When orthorhombic Cs1 Cu1 Np1 S3 [Cmcm] is calculated with r2SCAN+rVV10, the sizes of spin moments (with spin-orbit coupling, Np) is 2.81 μB and the net spin moment (with spin-orbit coupling) is 2.88 μB per formula unit. When CsAl(SeO4)2 [C2/m] is calculated with r²SCAN, the distance to the next valence band is 0.16 eV. We ran r²SCAN on tetragonal Ge1 Mg1 Zn1 [P4/nmm] and found that its interband ε2 (3 eV) is 49 and its interband ε2 (5 eV) is 5.7. When tetragonal Mn1 Pd12 Sb3 [P4/mmm] is calculated with r²SCAN, the sizes of spin moments (with spin-orbit coupling, Mn) is 4.28 μB. We ran r2SCAN+rVV10 on β′-As2Te3 and found that its electrons per atom (filled shells, Te 5p) is 4.1 and its band centre from the valence band top (filled shells, Te 5p) is -2.77 eV. We ran r²SCAN on triclinic P3 Rh1 Si3 [P1] and found that its energy of formation is -0.38 eV per atom. We ran r2SCAN+rVV10 on tetragonal C14H12O8Zn2 [I41/a] and found that its density is 2.21 g/cm³. When tetragonal Ag1 Au4 Ba2 Ge3 [P-4m2] is calculated with r²SCAN, the unscreened plasma energy of free electrons is 4.06 eV, the least unscreened plasma energy over polarisations is 3.04 eV, the lowest plasmon is 11.49 eV, the sunlight absorbed by an opaque piece is 42 %, the daylight through a 10 nm film is 23 % and the width of hyperbolic range is 0.00 eV.